With DFT (r2SCAN), we obtain for trigonal Sb3TeI4Cl3 (P3m1, no. 156) a r2SCAN-calculated ε_inf of 6.87.
With DFT (r2SCAN), we obtain for the (110) surface of Sm3Ga5O12 (Ia-3d) a surface energy of 1.88 J m-2.
Calculations on cubic yttrium oxide with an optimally tuned hybrid (PBE-based) yield a tuned short-range exact-exchange mixing parameter of 27.1 % and a spread of the WF selected for tuning of 1.19 Å².
With DFT (r2SCAN), we obtain for spinel cadmium thioaluminate a total magnetic moment per atom of 0.00 μB/atom.
With DFT (r2SCAN), we obtain for monoclinic Hf3Ni4As4 (Pm, no. 6) a formation energy from the elements of -0.79 eV atom⁻¹.
With DFT (r2SCAN), we obtain for the (11-22) surface of LaHfSbO6 (P312) a surface energy of 1.13 J m-2.
With DFT (r2SCAN), we obtain for the (301) face of tetragonal Ru5Ir4 (I4/mmm, no. 139) a vacuum work function of 5.22 eV.
Calculations on interstitial Ag in Zr4CuN2 (Cmcm) with DFT (r2SCAN) (remark: with one Cu atom pushed out of its site, with the framework broken) yield a binding energy (BE) of one additional Ag atom of -3.71 eV.
Calculations on the (110) face of cubic MgCu4In (F-43m, no. 216) with DFT (r2SCAN) yield a vacuum work function of 4.17 eV.
Calculations on triclinic Ba24NbMo7O48 (P1, no. 1) with DFT (r2SCAN) (remark: the magnetic order is undecided) yield a maximum local magnetic moment of 0.54 μB, a μ_0M_s of 0.01 T and an energy advantage of parallel spin alignment over the best alternative arrangement of 0.0 meV per magnetic atom.
With r²SCAN+rVV10, we obtain for monoclinic Ag2PdP2O7 (C2/c, no. 15) a formation energy from the elements of -1.57 eV atom⁻¹.
Calculations on hexagonal Ni2BiTe (P-6m2, no. 187) with r²SCAN+rVV10 (remark: with most of the surface rearranged) yield an elongation ratio of the Wulff shape of 1, a Wulff shape flatness of 1.36, a Wulff-averaged surface energy of 0.763 J m-2, a formation energy of a 5-nanometer particle of 0.004 eV atom⁻¹ and a sphericity of the Wulff shape of 0.95.
With r²SCAN+rVV10, we obtain for the (110) face of cubic strontium titanate (Pm-3m, no. 221) (remark: may be polar) a surface energy of 3.93 J m-2.
Calculations on a neutral O vacancy in high-temperature V3O5 (C2/c) with DFT (r2SCAN) yield a change in net magnetic moment per vacancy of 0.00 μB.
Calculations on monoclinic Fe2VSe3 (P2_1/m, no. 11) with r²SCAN+rVV10 yield a volume of 20.2 Å³/atom.
With the study of a defect (r²SCAN, against HSE06's band edges), we obtain for an interstitial S atom in hexagonal InAlO3 (P6_3/mmc, no. 194) an E_form (mid-gap Fermi level, growth conditions favoring the defect) of 4.77 eV and an interstitial E_f at E_F = E_g/2 (elemental chemical potential) of 4.63 eV.
Calculations on Ge on As's site in alacranite (As8S9) (P2/c) with the study of a defect (r²SCAN+rVV10, along one configuration coordinate) yield a defect electron-phonon coupling strength (Huang-Rhys S) of 17.8 and an acceptor emission bandwidth at RT of 0.38 eV.
With r²SCAN+rVV10, we obtain for the (100) face of triclinic Hg8Zn3TiTe12 (P1, no. 1) a surface energy of 0.37 J m-2.
Calculations on the (100) surface of ErCu4Ag (F-43m) with r²SCAN+rVV10 yield a surface energy of 1.87 J m-2.
With DFT (r2SCAN), we obtain for Mg31NbC48 (Cm) a formation energy from the elements of 0.13 eV atom⁻¹.
Calculations on tetragonal Ni4Al (I4/m, no. 87) with r²SCAN+rVV10 yield a total magnetic moment per atom of 0.30 μB/atom.
With DFT (r2SCAN), we obtain for orthorhombic MgZn11Ti24O60 (Imm2, no. 44) a total magnetic moment per atom of 0.00 μB/atom.
With DFT (PBEsol), we obtain for the (111) face of orthorhombic WMo (Cmmm, no. 65) a surface energy of 3.35 J m-2.
With the study of a defect (r²SCAN, along one configuration coordinate), we obtain for substitutional In on the Sr site in tetragonal Sr2HfO4 (P4_2/ncm, no. 138) a FWHM of the defect emission band at 300 K of 0.71 eV and a defect electron-phonon coupling strength (Huang-Rhys S) of 39.1.